DFT results

| Compound | Symmetry | System | Method | Remark | Result |
|---|---|---|---|---|---|
| Ni2Si | Pnma | Cd on Si's site, rich limits set by the pure elements or spontaneous vacancies, ignoring other compounds | DFT-r2SCAN | not checked against measurements | solution energy of Cd under Ni-rich conditions, relative to bulk Cd 0.67 eV; solution energy of Cd under Si-rich conditions, relative to bulk Cd 2.25 eV |
| Ta4N5 | I4/m | interstitial O, most stable site, O next to 3 Ta and 4 N, O taken from O2 gas | RPBE on rescaled r2SCAN geometries | not checked against measurements | energy of solution ΔE_sol (ZPE not included) 1.27 eV; energy of solution corrected for zero-point vibrations using r2SCAN frequencies 1.34 eV |
| TiB2 | P6/mmm | Ti-site Mn, element-rich limits at μ_i = μ_i(pure element) or where a vacancy formation energy reaches zero, other compounds neglected | DFT-r2SCAN | not checked against measurements; may not be converged with the cell's size | solution energy of Mn under Ti-rich conditions, relative to bulk Mn 2.95 eV; solution energy of Mn under B-rich conditions, relative to bulk Mn -0.41 eV |
| TiSi2 | Cmcm | Ti-site Al, element-rich limits at μ_i = μ_i(pure element) or where a vacancy formation energy reaches zero, other compounds neglected | PBEsol on r2SCAN geometries | not checked against measurements | solution energy of Al under Ti-rich conditions, relative to bulk Al 3.67 eV; solution energy of Al under Si-rich conditions, relative to bulk Al 1.65 eV |
| RuSi | Pm-3m | Ru-site Mo, element-rich limits at μ_i = μ_i(pure element) or where a vacancy formation energy reaches zero, other compounds neglected | optB86b-vdW on r2SCAN geometries | not checked against measurements; may not be converged with the cell's size | solution energy of Mo under Ru-rich conditions, relative to bulk Mo 0.07 eV; solution energy of Mo under Si-rich conditions, relative to bulk Mo -0.53 eV |
| Pd2Si | P-62m | Au in an interstitial position | DFT-r2SCAN | not checked against measurements | Au defect formation energy (reference: elemental bulk Au) 0.68 eV |
| interstitial Mo in a bond-switching model of normal-density amorphous SiO2 | - | charge q = +2, E_F − E_VBM = E_g/2, mean of the per-cell minimum-energy sites | DFT-r2SCAN | not checked against measurements; the glass is a bond-switching model | formation energy in the Mo-rich limit (bulk Mo reference) 5.05 eV; formation energy with μ_Mo set to the energy of an isolated Mo atom -0.57 eV |
| Ta2C | P-3m1 | bound B–vacancy pair, with the vacancy on the Ta site,, B coordinated by 1 C and 4 Ta, vacancy formation energy included, B referenced to α-rhombohedral boron and removed Ta to elemental Ta | DFT-r2SCAN | not checked against measurements | energy of solution ΔE_sol (ZPE not included) 4.30 eV |
| NbSi2 | P6222 | Bi on Si's site, rich limits set by the pure elements or spontaneous vacancies, ignoring other compounds | PBEsol on r2SCAN geometries | not checked against measurements | solution energy of Bi under Nb-rich conditions, relative to bulk Bi 1.91 eV; solution energy of Bi under Si-rich conditions, relative to bulk Bi 2.90 eV |
| TiSi2O6 in the amorphous state | - | one H2O molecule, at the minimum-energy site of one simulation cell, centre 2.14 Å from the closest atom of the guest-free glass, closest contact O···Ti = 2.24 Å | r2SCAN+rVV10 | not checked against measurements; a learned potential made the glass; bonds of the glass change | energy of solution from the gas phase (negative if energetically favourable) -0.91 eV; zero-point vibrational energy (ZPVE) correction to the solution energy 0.10 eV |
| AlTi2N | P63/mmc | bound B–vacancy pair, with the vacancy on the N site,, B coordinated by 6 Ti, vacancy formation energy included, B from B2H6 releasing H2, removed N referenced to elemental N | RPBE on rescaled r2SCAN geometries | not checked against measurements | energy of solution ΔE_sol (ZPE not included) 2.41 eV; energy of solution corrected for zero-point vibrations using r2SCAN frequencies 2.11 eV |
| Ta2N | P-31m | Ta-site Be | PBEsol on r2SCAN geometries | not checked against measurements | solution energy of Be relative to bulk Be and bulk Ta 2.30 eV |
| single interstitial Rh atom in a-Ge2As3Se5 | - | charge state 0, averaged over the lowest-energy site in each cell | DD-PBE0 on r2SCAN geometries | not checked against measurements; a learned potential made the glass; charge or spin leaves the guest in some cells; the guest binds to a flaw of the glass in some cells; the glass settled further in some cells | formation energy with μ_Rh set to the energy of an isolated Rh atom -5.13 eV |
| Nb4N3 | I4/mmm | Ta on Nb's site, the lowest of the inequivalent sites, rich limits set by the pure elements or spontaneous vacancies, ignoring other compounds | DFT-r2SCAN | not checked against measurements | solution energy of Ta under Nb-rich conditions, relative to bulk Ta -0.03 eV; solution energy of Ta under N-rich conditions, relative to bulk Ta -1.66 eV |
| amorphous As2Se3 | - | one Ar atom, at one cell's lowest site, centred 2.85 Å from the nearest atom of the undisturbed glass, closest contact Ar to As 3.40 Å | r2SCAN+rVV10 | not checked against measurements; a learned potential made the glass | energy of solution from the gas phase (negative if energetically favourable) -0.06 eV; zero-point vibrational energy (ZPVE) correction to the solution energy 0.01 eV |
| TaN | P-62m | Fe in an interstitial position | PBEsol on r2SCAN geometries | not checked against measurements; may not be converged with the cell's size | Fe defect formation energy (reference: elemental bulk Fe) 5.97 eV |
| TiAlN2 | I41/amd | Ga on N's site, an ordered alloy | optB86b-vdW on r2SCAN geometries | not checked against measurements | dissolution energy of Ga with bulk Ga and N2 as reference states 9.38 eV |
| single interstitial Na atom in a-Ni50Ta50 | - | relaxed from the largest voids, site-averaged | PBEsol on r2SCAN geometries | not checked against measurements; a learned potential made the glass | formation energy in the Na-rich limit (bulk Na reference) 3.34 eV; solution energy at the transition state of the lowest-barrier hop (bulk Na reference) 5.07 eV |
| single interstitial Co atom in a-As2Se3 | - | charge state 0, averaged over the lowest-energy site in each cell | DD-PBE0 on r2SCAN geometries | not checked against measurements; a learned potential made the glass; the guest binds to a flaw of the glass in some cells | formation energy with μ_Co set to the energy of an isolated Co atom -4.36 eV |
| MoSi2 | I4/mmm | F trapped at a vacancy of Si, F next to 1 Mo and 4 Si, including the vacancy's formation, F taken from F2 gas, removed Si referred to the pure element | PBEsol on rescaled r2SCAN geometries | not checked against measurements; vacancy energies converge slowly with the cell's size in this crystal | energy of solution ΔE_sol (ZPE not included) 0.87 eV; energy of solution corrected for zero-point vibrations using r2SCAN frequencies 0.89 eV |
| TaSi2 | P6222 | interstitial O, most stable site, O taken from H2O with release of H2 | PBEsol on rescaled r2SCAN geometries | not checked against measurements | energy of solution ΔE_sol (ZPE not included) 2.54 eV; energy of solution corrected for zero-point vibrations using r2SCAN frequencies 2.33 eV |
| AlMo3 | Pm-3n | Mo-site Co, element-rich limits at μ_i = μ_i(pure element) or where a vacancy formation energy reaches zero, other compounds neglected | optB86b-vdW on r2SCAN geometries | not checked against measurements | solution energy of Co under Mo-rich conditions, relative to bulk Co 1.01 eV; solution energy of Co under Al-rich conditions, relative to bulk Co 0.71 eV |
| single interstitial Co atom in a-GeSe | - | charge state 0, averaged over the lowest-energy site in each cell | DFT-r2SCAN | not checked against measurements; a learned potential made the glass; an electronic state is unsure | formation energy in the Co-rich limit (bulk Co reference) -0.18 eV; formation energy with μ_Co set to the energy of an isolated Co atom -4.80 eV |
| single interstitial Y atom in a-Si2N2O | - | charge q = +3, E_F − E_VBM = E_g/2, mean of the per-cell minimum-energy sites | r2SCAN+rVV10 on r2SCAN geometries | not checked against measurements; a learned potential made the glass; the guest binds to a flaw of the glass in some cells | formation energy in the Y-rich limit (bulk Y reference) -0.19 eV; formation energy with μ_Y set to the energy of an isolated Y atom -4.52 eV |
| single interstitial V atom in a-Si3N4 | - | charge q = +2, E_F − E_VBM = E_g/2, mean of the per-cell minimum-energy sites | PBEsol on r2SCAN geometries | not checked against measurements; a learned potential made the glass; the guest binds to a flaw of the glass in some cells | formation energy in the V-rich limit (bulk V reference) 1.40 eV; formation energy with μ_V set to the energy of an isolated V atom -4.58 eV |
| single Y impurity atom in glassy SiO2 with 1 OH group to 6 Si | - | charge state 0, averaged over the lowest-energy site in each cell | DFT-r2SCAN | not checked against measurements; the glass is a bond-switching model | formation energy in the Y-rich limit (bulk Y reference) -1.55 eV; formation energy with μ_Y set to the energy of an isolated Y atom -5.67 eV |
| RhSi | Pnma | Rh-site Au, element-rich limits at μ_i = μ_i(pure element) or where a vacancy formation energy reaches zero, other compounds neglected | RPBE on r2SCAN geometries | not checked against measurements | solution energy of Au under Rh-rich conditions, relative to bulk Au 1.69 eV; solution energy of Au under Si-rich conditions, relative to bulk Au 0.11 eV |
| an extra Ag atom in amorphous Al3O3N | - | charge +2, Fermi level at mid-gap, mean over cells' lowest sites | PBEsol on r2SCAN geometries | not checked against measurements; a learned potential made the glass; charge or spin leaves the guest in some cells | formation energy in the Ag-rich limit (bulk Ag reference) 3.10 eV; formation energy with μ_Ag set to the energy of an isolated Ag atom 0.01 eV |
| Nb2N | P-31m | Cl in an interstitial position, ground-state site, Cl source gas: Cl2 | RPBE on rescaled r2SCAN geometries | not checked against measurements; the lowest interstitial has a host atom off its site, which may take a high barrier to reach; in the undisturbed crystal it would dissolve less, bind to vacancies more strongly and perhaps move faster | energy of solution ΔE_sol (ZPE not included) 4.17 eV; energy of solution corrected for zero-point vibrations using r2SCAN frequencies 4.22 eV |
| ZrB2 | P6/mmm | B-site In, element-rich limits at μ_i = μ_i(pure element) or where a vacancy formation energy reaches zero, other compounds neglected | DFT-r2SCAN | not checked against measurements; may not be converged with the cell's size | solution energy of In under Zr-rich conditions, relative to bulk In 5.02 eV; solution energy of In under B-rich conditions, relative to bulk In 6.62 eV |
| PtAl2 | Fm-3m | Ir on Pt's site, rich limits set by the pure elements or spontaneous vacancies, ignoring other compounds | optB86b-vdW on r2SCAN geometries | not checked against measurements | solution energy of Ir under Pt-rich conditions, relative to bulk Ir 0.56 eV; solution energy of Ir under Al-rich conditions, relative to bulk Ir -2.10 eV |
| TiN | Fm-3m | Os in an interstitial position | optB86b-vdW on r2SCAN geometries | not checked against measurements | Os defect formation energy (reference: elemental bulk Os) 10.83 eV |